[DFT-r2SCAN] YNi4Cu8 (space group I4/mmm): width of the photon-energy interval showing hyperbolic behaviour = 0.00 eV, chroma = 1, lightness in CIE L*a*b* colour space = 80.9, redness (a*) = 0.00, yellowness (b*) = 1, lowest plasma energy ħω_p over all polarisations = 3.96 eV
[DFT-HSE06] chromium vanadate-III (remark: without scattering by spins): lattice thermal conductivity along the a axis at 300 K from the Boltzmann transport equation with HSE06 = 29.93 W m⁻¹ K⁻¹, HSE06-BTE κl ∥ b at 300 K = 26.75 W m⁻¹ K⁻¹, c-axis κl at T = 300 K obtained by solving the BTE at the HSE06 level = 28.39 W m⁻¹ K⁻¹, orientation-averaged phonon thermal conductivity at 300 K excluding phonon-isotope scattering (BTE with the HSE06 hybrid functional) = 28.51 W m⁻¹ K⁻¹, highest principal lattice thermal conductivity at 300 K from the Peierls–Boltzmann equation with the HSE06 hybrid functional = 29.93 W m⁻¹ K⁻¹
[DFT-r2SCAN] MgCdZn2S4 (space group I-42m), (001) surface: surface formation energy = 0.70 J/m²
[DFT-r2SCAN] O7 Si2 Sr1 Zr1(100) (space group P2_1/c, #14): ionization potential (IP) = 6.77 eV
[DFT-r2SCAN] Ga1 La1 Zn1 (space group P6_3/mmc, #194): shear modulus μ = 46 GPa, elastic modulus = 112 GPa
[Boltzmann equation in r2SCAN+rVV10] Mg3Al2Se6 (space group R3): wave-like tunneling fraction of the lattice thermal conductivity at 300 K from the Boltzmann transport equation with r2SCAN = 2.26 %, r2SCAN Boltzmann-transport lattice thermal conductivity anisotropy (highest/lowest direction) at 300 K = 1.08, lowest directional κL at 300 K (r2SCAN, phonon BTE) = 4.32 W m⁻¹ K⁻¹, mean relative phonon linewidth at 300 K (BTE, r2SCAN) = 1.17 %, average lattice thermal conductivity at 300 K (r2SCAN+rVV10) = 4.43 W m⁻¹ K⁻¹
[r2SCAN, from the optical spectrum] A15 niobium-tin (space group Pm-3n, #223): ħω_p (Drude) = 3.61 eV
[HSE06 with spin-orbit coupling where it matters, averaged at 300 K, over all directions] O3 Pd1 Sr2 (space group Immm, #71): average effective mass of holes with the HSE06 hybrid functional = 1.69 m_e
[r2SCAN+rVV10] Bi4 In1 Te7 (space group P-3m1, #164): shear modulus μ = 16 GPa, elastic modulus = 41 GPa
[r2SCAN+rVV10] Ge1 In2 S1 (space group I-42d, #122): volume = 27.4 Å³ per atom
[HSE06, with r2SCAN's spin-orbit correction] strontium hydroxide (space group Pnma, #62): calculated photodiode Eg = 6.07 eV
[HSE06 with spin-orbit coupling where it matters, at 300 K] Ba2 O13 Tm2 Zn8 (space group Cm, #8) (remark: without spin-orbit coupling): hole density-of-states effective mass (HSE06) = 2.30 m_e